Simulation summary

According to RPA+ on r2SCAN's orbitals, a Schottky pair in RbI (rock-salt) has a defect formation energy (components far apart, each fully charged) of 2.17 eV.
According to HSE06, a Schottky pair in CsBr (cesium bromide) (CsCl-type) (remark: not checked against measurements) has a defect formation energy (components far apart, each fully charged) of 1.04 eV.
According to RPA+ on r2SCAN's orbitals, a neutral O vacancy in GeO<sub>2</sub> (α-quartz, neutral) (remark: this method missed its lab check) has a formation energy relative to ½ O<sub>2</sub>(g) of 3.59 eV.